Computed values

Crystal, Symmetry, System, Functional, Remark, Result
CH2 adsorbed on Si-terminated ZrSi2(021) (axes c < a < b), -, -, r2SCAN+rVV10//rev-vdW-DF2, the same calculation in rev-vdW-DF2 missed its lab check, formation energy relative to CH4(g) and H2(g) 0.51 eV
"As-doped Ge (Fd-3m, 2.0×10²⁰ cm⁻³, 0.463 at.% substitutional As)", -, "periodic charge-neutral doping, pristine r2SCAN lattice constants, SOC not included, using the L-valley conduction band edge", TASK on r2SCAN geometries, not checked against measurements; the band edge that is followed isn't the host's outermost in this method, calculated undoped host band gap 0.785 eV
bixbyite indium oxide, Ia-3, "substitutional La impurity at the In site, In position of site symmetry C2, charge state 0, defect density 1E20/cm³", PBEsol (partly with r2SCAN force constants) + T-matrix and Boltzmann transport, the same calculation in r2SCAN missed its lab check, lattice thermal conductivity at 300 K with defect scattering from the mass difference only 12.7 W/m-K; lattice thermal conductivity at 300 K with defect scattering from force-constant changes only 11.7 W/m-K
tetragonal SrTiO3, I4/mcm, "vacancy of Sr next to interstitial H, charge 0, spin 1/2, about C1 symmetry, nucleus: H with 1 O at 0.97 Å, part of the defect, 3.6 Å from the atom with the most spin", DFT-HSE06, this charge is never the stable one; some of the distortion may be the host's own, isotropic ¹H HFCC a_iso 0.00 MHz; axial component b of the ¹H hyperfine tensor (with A∥ = a + 2b) 1.48 MHz; local spin population from Voronoi analysis 0.000 electrons
fcc Cu(111) / Zr-terminated P6/mmm Zr4Al3(10-10) junction, -, "listed bottom to top, common cell with 15:3 surface unit cells, peak strain 2.5%, successive crystals' close-packed directions rotated 16°", RPBE, the same calculation in r2SCAN missed its lab check; an idealized interface, W_a for Zr4Al3 over Cu 2.31 J/m2
breakdown of CH2CCH already adsorbed on cobalt (0001) into CH2C* and CH*, -, -, rev-vdW-DF2, -, "breaking C–C bond length in the transition state 1.85 angstrom; imaginary frequency of the transition state (magnitude, rigid slab) 460 cm⁻¹; q_ads(TS), net Bader charge -0.85 e; zero-point energy contribution to the forward activation barrier -0.05 eV"
"amorphous SiO2 after drying, with 1.4 free OH/nm² and exposed, strained Si centers", -, "C atom (in CH3; bonded to 3 H, and to Si of the surface) of reacted GaMe3 (split into C2H6Ga (on O) and CH3 (on Si)), adsorption density 0.69 nm⁻²", r2SCAN ΔSCF on r2SCAN+rVV10 geometries, "its lab check passed, but had no case like this; one small patch, and a learned potential made the glass; the surface is metastable, as it has a lower form; other products may be lower", "E_B(C 1s) (adsorbate-free surface E_vac = 0, calibrated to one experimental line) 290.27 eV"
bare W(110), -, "reaction MoF6 → MoF5* + F* at a full inhibitor layer of butanethiol (bound by BuSH → C4H9* + S* + ½ H2; 2.7 per nm²), less one molecule per cell,, 1.48 nm² cell", optB88-vdW//r2SCAN+rVV10, "not checked against measurements; from a constrained structure, not a true saddle", "transition-state energy relative to the separated reactants -3.20 eV; shift of the transition-state energy by the inhibitor, inhibited less uninhibited surface, each at its best site -0.49 eV"
amorphous indium-gallium oxide (3:1 In:Ga), -, "O atom (bonded to 3 In at 2.13 to 2.20 Å), melt-quench model no. 4, without defects", HSE06 on r2SCAN geometries, such values missed their lab check; a learned potential made the glass, ¹⁷O QCC (C_Q) -3.70 MHz
silicon (space group Fd-3m) with a substitutional bismuth concentration of 1.5×10²¹ atoms/cm³ (3.12 at.%), -, "host at its undoped r2SCAN lattice constants, with an ordered array of neutral impurities", DFT-r2SCAN, not checked against measurements, calculated lattice-strain component of ΔE_g upon doping 0.036 eV
wurtzite gallium nitride, P6_3mc, "substitutional Sr impurity at the Ga site, direction-averaged, defect charge -1, carrier-phonon scattering not included", PBEsol (partly with r2SCAN force constants) + T-matrix and Boltzmann transport, "the same calculation in r2SCAN missed its lab check on dopants that give free carriers; the defect's scattering is probably a little low; from a small supercell, whose images affect the defect strongly", defect concentration n_d that lowers κ_L by 10% at 300 K 3.6e+18 cm^-3; defect concentration n_d that lowers κ_L by 50% at 300 K 6.6e+19 cm^-3
uncovered monoclinic WO3 (001), -, "ligand transfer O* + SF4 → O-SF3* + F*, which hands F to a top W atom (originally bonded to 5 O), surface area of 1.08 nm² per cell", ωB97M-V//r2SCAN+rVV10, not checked against measurements; a higher saddle may lie on the way; a lower path may exist, "E(TS) − E(adsorbed state) 1.56 eV; transition-state energy relative to the separated reactants 0.62 eV; reverse reaction barrier 0.78 eV; overall activation energy, taken as the largest climb from any state to a later one 1.56 eV"
clean (10-10) facet of wurtzite-structure ZnO, -, "reaction ZnCl2(CO)* + CO(g) → ZnCl2(CO)2* at a top Zn atom (originally bonded to 3 O), surface area of 1.34 nm² per cell", ωB97M-V//r2SCAN+rVV10, not checked against measurements; a state may be metastable, reaction energy of the ligand's uptake -0.08 eV
diamond cubic Si, Fd-3m, "Te on Si's site next to interstitial O, charge 0, atom: O with 2 Si at 1.60 to 1.63 Å, part of the defect", PBEsol ΔSCF on r2SCAN geometries, "such values missed their lab check; one k-point can split like atoms by about 0.3 eV; less sure, as charge may have moved towards the hole", O 1s core-level binding energy shift relative to interstitial O in charge state 0 0.37 eV
H_O in low-density a-InGaZnO4 (4.75 g/cm³), -, "Fermi level at the CB minimum, reservoirs ½O2 and ½H2", HSE06 (relaxed in HSE06), "a learned potential made the glass; not checked against measurements; some of its traps are shallow in r2SCAN, and may ionise in a larger cell", site-to-site standard deviation of the formation energy in charge state -1 0.52 eV
"monoclinic (P21/c) ZrO2 with Ge on 6.25% of cation sites, the dopants filling adjacent cation planes in turn, normal to the polar phase's b axis", -, "no external stress, supercell composition Zr30Ge2O64", HSE06 on r2SCAN+rVV10 geometries, not checked against measurements, relative energy with respect to the ferroelectric Pca2_1 phase -55.8 meV per formula unit
"HfO2:Ti (Pca2₁, Ti on 18.8% of cation sites)", -, "fully relaxed (zero stress), one Hf26Ti6O64 SQS realization, single ferroelectric domain, Voigt axes 1 ∥ long lattice vector and 3 ∥ P counted from fluorite", DFT-HSE06, not checked against measurements, elastic stiffness coefficient c44 (Voigt notation) 84 GPa; elastic stiffness coefficient c55 (Voigt notation) 20 GPa; elastic stiffness coefficient c66 (Voigt notation) 96 GPa
(0001)-oriented β-Si3N4 with surface concentrations of 6.0 × 10¹⁴ NH2/cm² and 6.0 × 10¹⁴ NH/cm², -, "C atom (in C4H14HfN3; bonded to 3 H and N; one of 4 alike) of the adsorbed product of the step N-Hf(NMe2)3* + NH3 → N-Hf(NH2)(NMe2)2* + HNMe2 (earlier: Hf(NMe2)4 binds at N-H and loses NMe2 as HNMe2), adsorption density 0.67 nm⁻²", PBEsol ΔSCF on r2SCAN+rVV10 geometries, not checked against measurements; the product may have lower forms, C 1s binding energy minus that of C bonded to 3 H and one N in Hf(NMe2)4 gas -1.76 eV
gaseous Ti(NMe2)(OH)3, -, name: (dimethylamido)trihydroxotitanium, binary-encounter-Bethe (BEB) theory on Hartree-Fock orbitals with an ωB97M-V threshold, not checked against measurements; Hartree-Fock's electronic state may differ from DFT's, total electron-impact ionization cross section at the peak 16.0 Å²; electron impact energy at maximum σ_ion 86 eV
"the gas-phase ion-pair formation e⁻ + Ir(C4H6) → Ir⁻ + 1,3-C4H6⁺ + e⁻", -, ligand: butadiene, PBE0-D3(BJ)//ωB97X-D3(BJ), not checked against measurements, thermodynamic energy threshold E_thr at 0 K 9.53 eV
corundum (alumina), -, substitutional Co impurity at the Al site, DFT-HSE06, this method missed its lab check on levels, "zero-phonon line for hole capture in charge state -2 6.84 eV; reorganisation energy λ for hole capture by a centre of charge -2 1.15 eV; average phonon energy for hole capture in charge state -2 89 meV; Huang–Rhys factor S (lower bound, hole capture, q = -2) 12.9; classical barrier for nonradiative hole capture in charge state -2 7.01 eV; emission peak energy for radiative hole capture in charge state -2 5.69 eV"
the gas-phase reaction Cu(P(CH3)3)Cp → CuCp + P(CH3)3, -, -, ωB97M(2)//PBE0-D3(BJ), not checked against measurements, reaction enthalpy at 298 K 243.3 kJ/mol
stepped Mo(321) with one top-plane Mo atom replaced by C, -, optimized geometry has C off its nominal site, r2SCAN+rVV10 on rescaled rev-vdW-DF2 geometries, the same calculation in rev-vdW-DF2 missed its lab check on pure metals, "substitutional defect formation energy (μ_C from gaseous CH4 minus 2 H2, μ_Mo from bulk solid Mo) 0.98 eV; impurity segregation energy, E(this site) − E(same site type 4.0 Å deep) -3.16 eV"
aqueous complex formation ([Cu(H2O)6]^2+ + HS^- = [Cu(HS)(H2O)4]^+ + 2 H2O), -, "ligand, in any protonation state: sulfide", LC-ωPBE-D3(BJ)/SMD//B3LYP-D4 with no outer waters, the same calculation in ωB97M-V/SMD missed its lab check; the method's mean absolute error on like measurements is 8.8 log units, log10 of the stability constant at 25 °C 19.7